{"compound": "N dangling bond (backed by two Si) near the interface of nitrided SiO2 on Si0.75Ge0.25(110) strained to Si", "system": "0.3 Å into the amorphous SiO2 from interface 2, total charge +1, reaction: N-H + H on an anion → bare N + H2", "method": "DFT (r2SCAN)", "remark": "one path at one site in one model; only H's modes are counted; not checked against measurements", "ΔZPE of the forward barrier for H [eV]": -0.362, "ZPE correction to E_a,fwd with D in place of H [eV]": -0.256, "ΔE_ZPE,rev (H) [eV]": -0.089, "ZPE correction to the reverse activation energy (D) [eV]": -0.063, "ZPE correction to the reaction energy (H) [eV]": -0.273, "ZPE correction to the reaction energy (D) [eV]": -0.193}
{"compound": "reaction Rh(acac)(cod)* → Rh(cyclo[CH2CH2CHCHCH2CHCHCH])(acac)* + H* on Rh(111) precovered with 2.5 CH3 per nm²", "system": "1.57 nm² cell, acac: acetylacetonate, cod: 1,5-cyclooctadiene", "method": "harmonic transition-state theory on RPBE//rev-vdW-DF2", "remark": "the search may have missed a lower arrangement of the layer; any barrier to entering the layer is left out; may be too fast, as any rise to the separated fragments isn't counted", "decadic logarithm of the reactive sticking coefficient at 300 °C in the absence of blocking by the layer": -20.0}
{"compound": "amorphous InGaZnO_x (In/Ga/Zn molar ratio 2/2/1)", "system": "O atom (bonded to 1 In, 1 Ga and 1 Zn; 2.91 Å from the defect) at interstitial H (charge +1; as a hydroxyl; nearest metals Ga at 2.2 Å, Ga at 2.5 Å, Ga at 2.7 Å, In at 2.8 Å and Ga at 3.3 Å)", "method": "HSE06 on r²SCAN geometries", "remark": "such values missed their lab check; a learned potential made the glass", "electric quadrupole coupling constant C_Q of the O-17 nucleus [MHz]": 5.15}
{"compound": "aqueous half-reaction [Fe(OH)4]⁻ + H⁺ + e⁻ ⇌ [Fe(OH)3(H2O)]⁻", "method": "PBE0-D3(BJ)/SMD//B3LYP-D4 with no outer waters", "remark": "the same calculation in ωB97M-V/SMD missed its lab check; the method's mean absolute error on like measurements is 0.38 V", "standard electrode potential vs SHE [V]": -0.09}
{"compound": "NiAl", "space_group": "Pm-3m", "system": "Cu migration by the vacancy mechanism, on Al's site, paired with a vacancy of Al", "method": "optB86b-vdW on r²SCAN geometries", "remark": "not checked against measurements", "binding energy of the solute–vacancy pair (positive values mean binding) [eV]": 0.08}
{"compound": "the aqueous oxidation of the Si-Si bond of SiH2(OH)-SiH2F (a cluster model of silicon) by HO2⁻", "system": "3 further explicit waters, etchant at 1 mol/L, multistep oxidation", "method": "ωB97M-V/SMD//B3LYP-D4", "remark": "this method missed its lab check; the change with temperature is unreliable", "maximum Gibbs energy rise from the reactants or any minimum to a later transition state at 80 °C [kJ/mol]": 27.8, "log10(k_Eyring/s⁻¹) per bond at 80 °C with 1 mol/L etchant": 8.8}
{"compound": "amorphous InGaZnO4", "system": "O atom (neighbours Zn at 1.95 Å (which has 6 O), Ga at 1.95 Å (6 O), Zn at 2.00 Å (5 O), In at 2.17 Å (7 O)), defect-free, quenched sample 7, 1 eV broadening, energy scale calibrated to ZnO's measured peak", "method": "r²SCAN with half a core hole", "remark": "not checked against measurements; a learned potential made the glass", "O K-edge XAS peak cross-section (1st of 3 peaks) [Mb]": 0.87, "O K-edge absorption cross section at the 2nd of 3 peaks [Mb]": 1.27, "σ_peak (O K-edge XAS, peak 3 of 3) [Mb]": 0.45}
{"compound": "clean Ru(0001) surface", "system": "reaction Ru(EtCp)(NC4H4) → Ru(EtCp)* + NC4H4* (Ru(EtCp)(NC4H4) = (ethylcyclopentadienyl)(pyrrolyl)ruthenium) at a full inhibitor layer of (dimethylamino)trimethylsilane (bound by SiMe3(NMe2) → SiC5H14N* + ½ H2; 1.9 per nm²), 1.57 nm² cell, gas at 10 Pa", "method": "transition-state theory on optB88-vdW//r²SCAN+rVV10", "remark": "not checked against measurements; from a constrained structure, not a true saddle; the inhibitors move aside, over an unknown barrier; the product can fall back, so it assumes a further step that takes 1 s; the top may be a constrained point on the way into the layer; with estimated vibrations", "lg(r_net / s⁻¹) per site, competing pathways excluded, T = 150 °C": -4.7, "lg(r_net / s⁻¹) per site, competing pathways excluded, T = 250 °C": -6.4, "lg(r_net / s⁻¹) per site, competing pathways excluded, T = 350 °C": -7.5}
{"compound": "amorphous In-Ga-Zn oxide (In:Ga:Zn = 5:1:6)", "system": "O atom (bonded to 3 In; to 4 In without the defect; 2.70 Å from the defect) at an O vacancy (charge +2; the missing O was bonded to 4 In; nearest metals In at 1.8 Å, In at 2.2 Å, In at 2.2 Å, In at 2.8 Å and In at 3.6 Å)", "method": "HSE06 on r²SCAN geometries", "remark": "such values missed their lab check; a learned potential made the glass; includes a lasting rearrangement of the glass", "electric quadrupole coupling constant C_Q of the O-17 nucleus [MHz]": 4.96}
{"compound": "TiBr adsorbed on the N/Ti termination of TiN(100)", "method": "rev-vdW-DF2", "shortest Ti–N bond length between adsorbate and surface [Å]": 1.86, "shortest Ti_ads–Ti_surf distance [Å]": 2.89, "shortest Br–Ti bond length between adsorbate and surface [Å]": 2.89, "intramolecular Ti–Br bond length of the adsorbed species [Å]": 2.48}
{"compound": "adsorbed N2H4 on bare W(110)", "system": "coverage 0.88 per nm², intact", "method": "RPBE", "shortest bond from adsorbate N to surface W [Å]": 2.33}
{"compound": "gaseous IrMe(CO)3⁺", "system": "doublet, cation of: tricarbonyl(methyl)iridium", "method": "ωB97X-D3(BJ)", "lowest spin population on any one carbonyl ligand from Hirshfeld analysis": 0.00, "highest CO ligand spin population (Hirshfeld)": 0.01}
{"compound": "Ir_6 cluster on 1L-MoSe2", "system": "unreacted with the surface", "method": "r²SCAN+rVV10", "remark": "this method missed its lab check; the program warned about an electronic state", "energy of the heaped or upright form less the flat-lying form [eV]": -1.50}
{"compound": "m-HfO2", "system": "C atom occupying an O lattice site neighboring a C atom occupying an O lattice site, charge +1, at a 3-fold site of O, C1 symmetry, local vibrational mode: the only one, mainly a stretch of C-C", "method": "DFT (r2SCAN)", "fractional contribution to the mode's kinetic energy from the defect's other carbon atom": 0.51, "fraction of the mode's kinetic energy on one of the two C atoms of the defect": 0.49}
{"compound": "gaseous Ir(hfac)(CO)⁺", "system": "doublet, cation of: carbonyl(hexafluoroacetylacetonato)iridium", "method": "ωB97X-D3(BJ)", "smallest iridium–oxygen internuclear separation (central atom to ligand) [Å]": 1.945, "maximum Ir–O distance (central atom to ligand) [Å]": 1.985, "Ir–C distance (center to ligand) [Å]": 1.937, "smallest carbon–iridium–oxygen angle [deg]": 89, "largest C–Ir–O bond angle [deg]": 177, "O-Ir-O bond angle [deg]": 94}
{"compound": "Au", "space_group": "Fm-3m", "system": "suspended (110)-oriented film, 1.17 nm in thickness,, 8 atomic layers, 300 K, current along [1-10]", "method": "PBEsol + non-self-consistent spin-orbit coupling on rescaled r²SCAN geometries", "remark": "not checked against measurements", "ballistic-limit G/W (chemical potential shift Δμ = -0.2 eV) [G₀/nm]": 14.3, "ballistic-limit G/W (chemical potential shift Δμ = -0.1 eV) [G₀/nm]": 14.2, "ballistic-limit G/W (chemical potential shift Δμ = +0.1 eV) [G₀/nm]": 14.2, "ballistic-limit G/W (chemical potential shift Δμ = +0.2 eV) [G₀/nm]": 14.6}
{"compound": "amorphous InGaZnO_x (In/Ga/Zn molar ratio 3/2/1)", "system": "H atom (neighbours In at 1.86 Å (which has 6 O), In at 1.92 Å (5 O); nearest O at 2.36 and 2.43 Å) at interstitial H (charge -1; as H on metal; nearest metals In at 1.9 Å, In at 1.9 Å, Zn at 2.7 Å, In at 3.2 Å and In at 3.3 Å)", "method": "HSE06 on r²SCAN geometries", "remark": "such values missed their lab check, which had only other elements; a learned potential made the glass; usually not the lowest form at this charge", "nuclear quadrupole coupling constant C_Q of ²H [MHz]": 0.041, "EFG asymmetry parameter η": 0.85}
{"compound": "a-Ga-Zn-O (cation ratio Ga:Zn = 1:1)", "system": "Ga atom (bonded to 4 O at 1.76 to 1.96 Å), defect-free, quenched sample 2", "method": "LAK on r²SCAN geometries", "remark": "such values missed their lab check; a learned potential made the glass", "⁷¹Ga quadrupolar coupling constant C_Q [MHz]": 27.0}
{"compound": "polar orthorhombic (Pca21) HfO2 with Ba on 3.12% of the cation sites and compensating vacancies on 1.56% of the O sites", "system": "(111) film at -2% biaxial strain, one quasi-random Hf31BaO63 cell, uniform polarization reversal with oxygen crossing the cation planes, through Pbcm", "method": "r²SCAN+rVV10", "mean distance moved by the anions relative to the cations [Å]": 0.629, "average effective charge carried by an anion during switching [e]": -2.05}
{"compound": "an extra Co atom in amorphous Si3N4", "system": "charge +1, mean over cells", "method": "PBEsol on r²SCAN geometries", "remark": "not checked against measurements; a learned potential made the glass; the guest binds to a flaw of the glass in some cells; a lower path may be missing", "effective migration barrier over 10 Å, measured from the lowest site [eV]": 2.20}
{"compound": "bare Mo(110) against amorphous Si3N4 having 4.3 NH2 and 4.3 NH sites per nm²", "system": "initial uptake of MoCl5 after the inhibitor butanal (100 Pa; a full layer wherever it stays), precursor at 10 Pa", "method": "transition-state theory on r²SCAN+rVV10 (no better than guessing on published processes)", "remark": "this method missed its lab check on sticking probabilities; first steps on ideal surfaces, not a film's selectivity; one patch of a glass that a learned potential made; the slab has a lower form; this approach missed its lab check on selectivity; uptake on Mo(110) is rough; uptake on Si3N4 may be too high", "lg of the substrate-to-substrate uptake rate ratio, Mo(110) divided by Si3N4, T = 250 °C": -0.6}
{"compound": "K3Hg11", "space_group": "Immm", "system": "r2SCAN structure, axes a < b < c", "method": "r²SCAN with spin–orbit coupling", "G/A (ballistic) across (001) [×10¹⁵ S/m²]": 0.215, "G/A (ballistic) across (100) [×10¹⁵ S/m²]": 0.255, "G/A (ballistic) across (010) [×10¹⁵ S/m²]": 0.207, "G/A (ballistic) across (110) [×10¹⁵ S/m²]": 0.248, "G/A (ballistic) across (101) [×10¹⁵ S/m²]": 0.256, "G/A (ballistic) across (011) [×10¹⁵ S/m²]": 0.220}
{"compound": "monoclinic ZrO2", "space_group": "P21/c", "system": "C on O's site, charge +1, spin 1/2, on the O site with 3 Zr at a mean 2.09 Å, about C1 symmetry, nucleus: C with 1 O at 1.38 Å and 3 Zr at 2.28 to 2.50 Å, part of the defect and with the most spin", "method": "r²SCAN on HSE06 geometries", "remark": "this charge is never the stable one; in a test radical the isotropic part was over 25% off the all-electron value", "isotropic ¹³C hyperfine coupling constant [MHz]": 116, "¹³C anisotropic hyperfine parameter b (A∥ = a + 2b) [MHz]": 60.3}
{"compound": "Ta", "space_group": "Im-3m", "system": "in shear on (110) along [1-11], other stresses relaxed", "method": "DFT (r2SCAN)", "remark": "the structure may change to another form before the highest stress", "E_strain at shear strain γ = 12.2% [meV atom⁻¹]": 44.7, "E_strain at shear strain γ = 14% [meV atom⁻¹]": 55.2, "E_strain at shear strain γ = 17.5% [meV atom⁻¹]": 79.5, "E_strain at shear strain γ = 21% [meV atom⁻¹]": 108.3, "E_strain at shear strain γ = 22.8% [meV atom⁻¹]": 123.4, "E_strain at shear strain γ = 24.5% [meV atom⁻¹]": 138.2}